DFT results

Q: What does revPBE give for a freestanding sheet of MoS$_{4}$W (uniaxial strain ε$_{xx}$ = +0.8%, x ∥ shortest lattice vector)?
A: The valence band maximum below the vacuum level is 5.72 eV.